Simulation summary

the Σ19 (331)[1-10] symmetric tilt grain boundary in fcc Ir | r2SCAN + Landauer transport (remark: this method missed its lab check) | specific resistance 0.656 fΩ m² | mean electron reflection probability 56.6 % | Landauer–Büttiker conductance per unit area 0.8623 ×10¹⁵ S/m²
the Σ13 (320)[001] symmetric tilt grain boundary in fcc Rh | r2SCAN + Landauer transport (remark: this method missed its lab check) | specific resistance 0.239 fΩ m² | mean electron reflection probability 36.0 % | Landauer–Büttiker conductance per unit area 1.502 ×10¹⁵ S/m²
the CsCl-type NiAl(110) / 6.9 Cl atoms per nm² / CsCl-type NiAl(110) junction, listed from the bottom up, close-packed rows parallel | r2SCAN + Landauer transport (remark: this method missed its lab check on sharp joins of pure metals; an idealized interface) | specific resistance 26.1 fΩ m² | mean electron reflection probability 96.4 % | Landauer–Büttiker conductance per unit area 0.03700 ×10¹⁵ S/m²
Σ39 (752)[-111] symmetric tilt grain boundary in CsCl-type RuAl | LAK + Landauer transport (remark: the same calculation in r2SCAN missed its lab check on pure metals' clean boundaries) | specific resistance 1.06 fΩ m² | mean electron reflection probability 59.0 % | Landauer–Büttiker conductance per unit area 0.5581 ×10¹⁵ S/m²
Σ3 (778̄)//(1̄1̄4) asymmetric tilt boundary about [11̄0] in body-centered cubic tungsten | LAK + Landauer transport (remark: the same calculation in r2SCAN missed its lab check) | specific resistance 1.38 fΩ m² | mean probability of electron backscattering into the (778̄) grain for incidence from that grain 49.8 % | mean probability of electron backscattering into the (1̄1̄4) grain for incidence from that grain 51.7 % | Landauer–Büttiker conductance per unit area 0.3686 ×10¹⁵ S/m²